DFT results

AlVRh2 (space group Fm-3m)
functional: r2SCAN+SOC
density of states within about 0.2 eV of the Fermi level: 1.018 states/eV per atom
largest spin moment on one atom: 1.478 μB
largest orbital moment on one atom, in size: 0.009 μB

Co3FeB4 (space group Pm)
functional: OFR2
density of states within about 0.2 eV of the Fermi level: 0.431 states/eV per atom
spin polarisation near the Fermi level: -45.73 %
largest spin moment on one atom: 1.074 μB

GeSi6C (space group Amm2)
functional: PBEsol
density of states within about 0.2 eV of the Fermi level: 0.126 states/eV per atom

AlOs4 (space group I4/m)
functional: PBEsol
remark: doubtful
density of states within about 0.2 eV of the Fermi level: 0.921 states/eV per atom